4H-SiC in P63mc, Te on C's site, 4H polytype, quasi-cubic (k) C site, charge +2
functional: r2SCAN + T-matrix
remark: not checked against measurements; the defect's scattering is probably a little low; a charged defect's resonance can depend on the cell's size
frequency of the lowest phonon-scattering resonance, sharp or broad, determined from scattering phase shifts: 3.5 THz

rhombohedral ZnInGaO4 in No. 160, Sb replacing Ga (Sb_Ga), ordered model, charge +2
functional: HSE06 (partly with r2SCAN force constants) + T-matrix
remark: not checked against measurements; the defect's scattering is probably a little low; a charged defect's resonance can depend on the cell's size; the real, disordered material conducts heat much less well
frequency of the lowest phonon-scattering resonance, sharp or broad, determined from scattering phase shifts: 4.1 THz